A Re-for-Sn substitution in Cu3 Sn1 (P63/mmc) (substituted fraction x = 1/6) was studied in PBEsol, where its density of electronic states g(E) within roughly 0.4 eV on either side of the Fermi level equals 0.391 states/eV per atom.
Within HSE06, Ba4 H4 Se1 Te1 (Cmmm) is found to have a Hill-averaged shear modulus G_H of 16.84 GPa, a Hill Young's modulus E_H of 43.27 GPa, a formation energy referenced to the I4/mmm phases of Ba2TeH2 and Ba2SeH2 of 10.56 meV/atom, a Hill-averaged Poisson ratio of 0.285, a longitudinal wave velocity of the polycrystalline aggregate of 3.370 km s⁻¹ and a transverse wave speed c_T in a polycrystalline solid of 1.849 km s⁻¹.
Within HSE06, a (100) thin film of Ir2 Ti2 Y1 (thickness t ≈ 8 Å (ordered-cell indices), Co substitution at the outermost Ir sites) is found to have a density of electronic states g(E) within roughly 0.2 eV on either side of the Fermi level of 0.734 states/eV per atom.
Within PBEsol, a neutral missing Cl atom (2-fold site) in Cd1 Cl2 O1 Pb1 (P21/c) (40-atom supercell, referenced to the pure elements) is found to have an E_f of 3.3 eV.
A neutral Ir antisite on the Ru site (site 1 of 2) in Al4 Cu1 Ir1 Ru2 (P4/mmm) (32-atom host supercell) was studied in r2SCAN, where its average outward displacement of the defect's nearest neighbors equals 0.024 Å and its largest displacement magnitude among host-lattice atoms equals 0.025 Å.
a Fr1 Li1 Po1(100) slab (P4/nmm) (7.7 Å thick) was studied in PET-MAD-S 1.6 (machine-learned potential), where its E_surf equals 0.3 J m⁻².
Within HSE06, a Se-for-O substitution in Bi1 O6 Sb1 Zn2 (R-3) (substituted fraction x = 1/18) is found to have a substitutional energy of 2.3 eV.
Within HSE06, a Hf1 N3 Nb1 Ti1(11-20) slab (P3m1) (4.6 Å thick) is found to have a density of electronic states g(E) within roughly 0.2 eV on either side of the Fermi level of 0.334 states/eV per atom.
Within HSE06, Bi1 In1 Mg1 (F-43m) is found to have a calculated highest occupied to lowest unoccupied eigenvalue gap of 0.054 eV.
a Cd1 Ge1 O3(001) slab (C2/c) (5.3 Å thick) was studied in r2SCAN, where its ionisation energy equals 6.3 eV.
Within WC, Cd1 Hg1 S3 Se1 Zn2 (Cm) (remark: doubtful: it includes the strain energy of another functional's geometry) is found to have a ΔH_f of -0.6 eV atom⁻¹.
Within r2SCAN, neutral interstitial B in Al6 Co5 Fe1 (Cmmm) (36-atom supercell, referenced to the pure elements) is found to have an E_f of 3.3 eV.
Within r2SCAN+rVV10, an Ag2 Bi1 In5 Ni2(11-20) slab (P3m1) (6.8 Å thick) (remark: doubtful: it includes the strain energy of another functional's geometry) is found to have an E_surf of 0.8 J m⁻².
Within r2SCAN+SOC, Na substituting for Ca in CaIn3 (P63/mmc) (1 in 6) is found to have a density of electronic states g(E) within roughly 0.4 eV on either side of the Fermi level of 0.471 states/eV per atom.
Ni2 Pd4 Pt3 (Fmm2) was studied in EAM (force field), where its bulk modulus K equals 237 GPa.
RbCdInIBr5 (P1) was studied in LAK (remark: doubtful: it includes the strain energy of another functional's geometry), where its ΔH_f equals -1.4 eV atom⁻¹.
Within SevenNet-0+D3(BJ) (machine-learned potential), a sheet of AsO2 (Pnma) (2 layers) is found to have a cleavage energy E_cl of 0.8 J m⁻².
A Si-for-Al substitution (site 2 of 5) in Al5 As8 Ga3 (Pm) (substituted fraction x = 1/10) was studied in PET-OMAD-S (machine-learned potential), where its substitutional energy equals 0.9 eV.
Co1 Cu7 (P21/m) was studied in r2SCAN, where its density of electronic states g(E) within roughly 0.4 eV on either side of the Fermi level equals 0.412 states/eV per atom, its spin polarization near the Fermi level equals -27.10 % and its largest on-site spin moment equals 1.951 μ_B.
P substituting for Te (site 1 of 3) in Cd2Hg2STe3 (Pmm2) (1 in 12) was studied in r2SCAN, where its substitutional energy equals 1.3 eV.
A neutral Zr antisite on the Y site in In1 O1 Y2 Zr1 (P4/mmm) (30-atom host supercell) was studied in OFR2, where its density of electronic states g(E) within roughly 0.4 eV on either side of the Fermi level equals 0.726 states/eV per atom.
A neutral missing Fe atom (site 3 of 3) in Fe7 Ir1 (I4/mmm) (32-atom host supercell) was studied in r2SCAN, where its density of electronic states g(E) within roughly 0.4 eV on either side of the Fermi level equals 0.650 states/eV per atom, its spin polarization near the Fermi level equals -50.56 %, its total spin moment m_s of the cell equals 78.19 μ_B and its largest on-site spin moment equals 3.041 μ_B.
Within r2SCAN+SOC, a neutral Y antisite on the Al site in Al1 Pt1 Y2 (P4/mmm) (32-atom host supercell) is found to have a density of electronic states g(E) within roughly 0.4 eV on either side of the Fermi level of 0.561 states/eV per atom.
Within r2SCAN, Pt1 Rh3 (I4/mmm) is found to have a ρ of 14.83 g/cm³, a mean distance to the closest neighbouring atom of 2.710 Å and a mean bond length at the Pt site for 12-fold coordination of 2.712 Å.
TiAg2Al (P4/mmm) was studied in HSE06 (remark: doubtful: it includes the strain energy of another functional's geometry), where its ΔH_f equals 0.0 eV atom⁻¹.
Within r2SCAN, a Ga2 Ti5 Zn1(100) slab (I4/mmm) (6.0 Å thick) is found to have a density of electronic states g(E) within roughly 0.2 eV on either side of the Fermi level of 1.359 states/eV per atom.
O3 Sr1 (Aea2) was studied in r2SCAN, where its calculated VBM–CBM gap equals 2.8 eV.
a quaternary Heusler MnRhCoSn(110) slab (4.3 Å thick) was studied in PBEsol, where its mean distance to the closest neighbouring atom equals 2.502 Å, its distance between the top and bottom atomic planes of the slab equals 2.639 Å and its shortest interatomic distance equals 2.433 Å.
Eu substituting for Sr (14-fold site) in Sr5Bi3 (P63/mcm) (1 in 20) was studied in HSE06 (remark: doubtful: the cells may be in different spin or electronic states, so their differences needn't come from the stated change), where its density of electronic states g(E) within roughly 0.4 eV on either side of the Fermi level equals 0.069 states/eV per atom.
A Lu-for-Ca substitution (site 1 of 2) in Ca1 Mo1 O4 (C2/m) (substituted fraction x = 1/4) was studied in r2SCAN, where its total spin moment m_s of the cell equals 1 μ_B and its largest on-site spin moment equals 0.578 μ_B.
an Ag1 I4 Li2 Na1(100) slab (I-42m) (16.5 Å thick) was studied in r2SCAN (remark: doubtful: it includes the strain energy of another functional's geometry), where its E_surf equals 0.3 J m⁻².
Within PBEsol, Mo10 W1 (C2/m) is found to have a density of electronic states g(E) within roughly 0.4 eV on either side of the Fermi level of 0.642 states/eV per atom, a Hill-averaged shear modulus G_H of 125.9 GPa, a Hill Young's modulus E_H of 329.2 GPa, a Hill-averaged Poisson ratio of 0.307, a longitudinal wave velocity of the polycrystalline aggregate of 6.343 km s⁻¹ and a transverse wave speed c_T in a polycrystalline solid of 3.348 km s⁻¹.